formula	symmetry	case	functional	remark	result	experiment
Hf3ZrCN3	I4mm	Va_Hf (q = 0) (next to 2 C and 4 N), relative to the pure elements, supercell of 32 atoms	vdW-DF2	doubtful: it includes the strain energy of another functional's geometry	formation energy 2.4 eV	-
Bi3SbS3Te3	-	sheet	PBEsol	doubtful	electron affinity 5.0 eV	-
Sc3AlIn2N6 (scandium aluminum indium nitride)	Cm	-	r2SCAN	-	formation energy referenced to the Cm phases of ScInN2 and ScAlN2 40.93 meV/atom	-
(10-10)-oriented hexagonal ReB2 surface	-	5.0 Å thick layer	PBEsol	-	mean distance to the closest neighbouring atom 1.864 Å; extent of the slab's atomic coordinates along the surface normal 3.053 Å; minimum distance between any two atoms 1.704 Å	-
β-V2O5	-	sheet, 1 monolayer	optB88-vdW	-	electron affinity 7.3 eV	V2O5 (Pmmn): electron affinity 6.46 eV
CuInTe2	I-42d	(110) surface, 8.7 Å film	LDA	-	electron affinity 4.0 eV	-
Ga2O3 (gallium oxide)	-	(100) film, film thickness ~12 Å	LDA	-	ionisation energy 7.4 eV	-
GeSSe	P3m1	sheet, 3-layer slab	PBE+D3	doubtful	work function Φ 5.5 eV	-
W-Mo-Ir-Co compound WMoIrCo5	Amm2	-	r2SCAN	-	atomic volume 12 A^3/atom	-
Hf2TaNb2CN4	Cm	-	SCAN	-	calculated band gap 0.0 eV	-
SnGe6Si	P3m1	neutral Ge-on-Sn antisite, 32-atom cell, from the pure elements	LDA	-	formation energy -0.2 eV	-
rhombohedral CrCl3	R-3	sheet, 1 layer	LDA	-	maximum atom-resolved spin moment 2.635 μB; hole effective mass (harmonic mean over directions) 3.697 mₑ	-